Computed values

Q: What does RPBE//r2SCAN+rVV10 give for the reaction Ru(acac)2(CO)2 → C12H13O6Ru* + H* (by C-H scission, with the H going to the surface's N; Ru(acac)2(CO)2 = bis(acetylacetonato)dicarbonylruthenium) on bare TiN(100) (1.78 nm² cell) (remark: r2SCAN+rVV10 missed its lab check on barriers)?
A: The apparent activation energy relative to the separated reactants is 1.50 eV.

Q: What does transition-state theory on optB88-vdW//r2SCAN+rVV10 give for the reaction Ru(EtCp)2 → C14H17Ru* + H* (by C-H scission; Ru(EtCp)2 = bis(ethylcyclopentadienyl)ruthenium) on clean Cu(110) (10 Pa gas pressure, 1.08 nm² cell) (remark: r2SCAN+rVV10 missed its lab check on sticking probabilities)?
A: The log10 of the rate constant of the reverse reaction in s⁻¹ at 250 °C is 4.3 and the log10 of the reaction probability per impingement at T = 250 °C is -2.9.

Q: What does transition-state theory on r2SCAN+rVV10 give for the reaction [C5H7O2]* + HfCpCl3 → Cl* + [C5H7O2]Hf(C5H5)Cl2* (HfCpCl3 = trichloro(cyclopentadienyl)hafnium) at a full inhibitor layer of acetylacetone (enol) (bound by Hacac + OH* → C5H7O2* + H2O; 3.3 per nm²), less one molecule per cell, on a-HfO2 with an OH site density of 6.7 sites/nm² (10 Pa gas pressure, 1.19 nm² cell) (remark: not checked against measurements; a higher saddle may lie on the way; an unconfirmed saddle; one patch of a glass that a learned potential made; with estimated vibrations)?
A: The log₁₀ of the Arrhenius prefactor for the surface reaction starting from the adsorbed state, in s⁻¹, at 250 °C is 12.0 and the log10 of the first-order rate constant for reaction of the adsorbed species, in s⁻¹, at 250 °C is 2.8.

Task: estimate the transition-state theory on optB88-vdW//r2SCAN+rVV10 result for the reaction [C9H15N2]* + Ru(EtCp)2 → EtCp* + [C9H15N2]Ru(EtCp)* (Ru(EtCp)2 = bis(ethylcyclopentadienyl)ruthenium) at a full inhibitor layer of 1,3-diisopropylimidazol-2-ylidene (bound by IiPr → C9H15N2* + ½ H2; 1.9 per nm²) on clean Ru(0001) (10 Pa gas pressure, 1.57 nm² cell) (remark: not checked against measurements; from a constrained structure, not a true saddle; the final products' energy is unknown; with estimated vibrations).
Answer: log10 of net reaction events per site per second at 150 °C, disregarding competing reactions -64.5, log10 of net reaction events per site per second at 250 °C, disregarding competing reactions -52.5 and log10 of net reaction events per site per second at 350 °C, disregarding competing reactions -44.3

Task: estimate the optB88-vdW//r2SCAN+rVV10 result for the reaction C2H5S* → C2H5* + S* at a full inhibitor layer of diethyl disulfide (bound by Et2S2 → 2 C2H5S*; 2.7 per nm²) on clean W(110) (1.48 nm² surface unit cell) (remark: r2SCAN+rVV10 missed its lab check on layers' densities and losses; the products may lie far above their lowest places).
Answer: ΔE_rxn to the adsorbed products -0.70 eV

Q: What does transition-state theory on rev-vdW-DF2//r2SCAN+rVV10 give for the reaction O-H* + Ru(EtCp)2 → O-Ru(EtCp)* + EtCpH (Ru(EtCp)2 = bis(ethylcyclopentadienyl)ruthenium) at a full inhibitor layer of (tert-butyl)(dimethylamino)dimethylsilane (bound by SiMe2(tBu)(NMe2) + H* → SiC6H15* + C2H7N; 2.1 per nm²) on a-SiO2 with an OH site density of 4.1 sites/nm² (10 Pa gas pressure, 1.45 nm² cell) (remark: not checked against measurements; an unconfirmed saddle; one patch of a glass that a learned potential made; the slab has a lower form; with estimated vibrations)?
A: The Arrhenius activation energy of the reaction from the adsorbed state at 250 °C is 2.45 eV, the log10 of the first-order rate constant for reaction of the adsorbed species, in s⁻¹, at 250 °C is -12.6 and the log10 of the reaction probability per impingement at T = 250 °C is -24.5.